Calculated properties

1. Ge₃C (space group P6₃mc), Ge(C) (q = 0) defect, 32-atom supercell, C-rich conditions: DFT-r2SCAN formation energy -2.23 eV